| Compound | Space group | System | Functional | Result |
|---|---|---|---|---|
| Ta₄Al₅ | I4/mmm | point defect Pb_Al (next to 8 Al and 4 Ta), 1 in 15 | r2SCAN+rVV10 | energy of substitution 2.30 eV |
| InSb₃Se₆ | P2₁/m | (010) slab, 4.1 Å film | HSE06 | VBM depth below vacuum 5.50 eV |